tetragonal YbCuIn$_{5}$ (P4/mmm) by MACE-MPA-0 (machine-learned potential) -> ΔE$_{f}$ -0.22 eV per atom
AgYPo2 (Fd-3m) by DFT (PBEsol) -> ΔE$_{f}$ -0.58 eV per atom
Pd5Au2Cu (I4/mmm), +2.25% uniaxial strain along [100] by WC -> calculated E$_{g}$ 0.00 eV
tetragonal Mg$_{4}$FeSTe$_{4}$ (I$\bar{4}$) by hybrid DFT (HSE06) (remark: doubtful: it includes the strain energy of another functional's geometry) -> ΔE$_{f}$ -0.98 eV per atom
trigonal AcRuCoO$_{6}$ (P312), (10$\bar{1}$0)-plane biaxial strain: -1% by DFT (PBEsol) -> atomic volume 12.7 Å^3/atom
tetragonal RbF$_{5}$ (I4$_{1}$/amd) by optB88-vdW -> atomic volume 15.6 Å^3/atom
Ag2ZnI4 (Aem2) by GFN1-xTB (tight binding) -> average electron effective mass 0.44 m₀
orthorhombic Ni$_{7}$AgCuSn$_{3}$ (Imm2) by DFT (r2SCAN) -> atomic volume 13.3 Å^3/atom